Calculated properties

We ran HISS on Cl interstitial in an amorphous Ga-Zn mixed oxide (Ga:Zn = 1:5 by moles of metal) (at a site where it relaxes in charge state -1 to a chloride ion with Cl–Zn bond lengths of 2.38, 2.41 and 2.67 Å, Fermi level at the CBM, relative to ½Cl₂) (remark: a learned potential made the glass; not checked against measurements; one site in one model; includes a lasting rearrangement of the glass) and found that its formation energy (charge -1) is -2.46 eV. We ran ωB97M-V//ωB97X-D3(BJ) on the gas-phase dissociative electron attachment e⁻ + LaH(OEt)2 → La(OEt)2 + H⁻ (remark: not checked against measurements) and found that its thermochemical threshold energy at 0 K is 2.13 eV. When a Ge atom (bonded to 4 Ge at 2.45 to 2.78 Å; 4.4 Å from the defect's centre; 5.2 Å into the Ge from the interface) at interstitial H (charge -1; 7.8 Å into the Ge from the interface) in a stack of GeO₂/Ge(001) interface is calculated with r²SCAN ΔSCF on HSE06 geometries (remark: atoms' shifts narrowly missed their lab check; one small model of the interface), the core-level Ge 2p binding-energy shift (relative to the mean line inside the Ge without the defect) is -0.77 eV. We ran hybrid DFT (HSE06) on a V_O–NH complex near the m-HfO₂(001)/a-SiO₂ interface (defect depth 0.7 Å from interface 1, host m-HfO₂) (remark: one site in one model) and found that its net spin moment (charge state +2) is 0.00 μB.